O vacancy in the near-interface region of SiO$_2$ on polar-face GaN, depth 5.9 Å in a-SiO$_2$ from interface 2 with the N face (000-1) of GaN, site with 2 Si neighbours; DFT-HSE06 (remark: one site in one model; shallow levels aren't counted; includes a wider rearrangement of the stack); charge state with minimum formation energy at the GaN VBM: 2 e; most stable defect charge when the Fermi energy is at the bottom of the GaN conduction band: 0.00 e
near-interface N dangling bond with mixed back bonds (two Si, one Ga) for Si$_3$N$_4$ on polar-oriented GaN, 1.4 Å deep in a-Si$_3$N$_4$ on Ga-face GaN (0001), interface 1; TASK (remark: one site in one model; shallow levels aren't counted); charge state with minimum formation energy at the GaN VBM: 0.00 e; most stable defect charge when the Fermi energy is at the bottom of the GaN conduction band: -1 e
near-interfacial nitrogen vacancy in the Al$_2$O$_3$/GaN(0001) system, 6.1 Å into the GaN from interface 2 (N-face (000-1) GaN against Al$_2$O$_3$), site bonded to 4 Ga; HISS (remark: one site in one model; shallow levels aren't counted); charge state with minimum formation energy at the GaN VBM: 3 e; most stable defect charge when the Fermi energy is at the bottom of the GaN conduction band: -1 e